Computed values

In4P2AsSb (#25), uniaxially strained by +2.25% along [010] by r2SCAN+rVV10 -> calculated smallest direct gap 0.167 eV
ScAlN2 (R-3m), on the lattice of InAlN2 by LDA -> calculated smallest direct gap 2.505 eV
TaNb2VO10 (#81), -3.6% (001) biaxial strain, out-of-plane dimension fixed by PBEsol -> calculated smallest direct gap 2.417 eV
Li3LaBi2 (P-3m1), +1% biaxial strain in the (0001) plane by PBEsol (remark: doubtful: the gap is so narrow that the bands may be crossed or inverted) -> calculated smallest direct gap 0.620 eV
Zn5S3SeTe (#44), biaxially strained by -0.5% in the (001) plane by PBEsol -> calculated smallest direct gap 1.102 eV
Mg3ZnO4 (Pm-3m), +2.25% shear strain between [001] and [110] by GW (G0W0@PBEsol) -> calculated smallest direct gap 5.442 eV
MgZn6O7 (Cm) by RPBE -> calculated smallest direct gap 1.249 eV
ZrGe3O8 (#21) by HSEsol -> calculated smallest direct gap 3.992 eV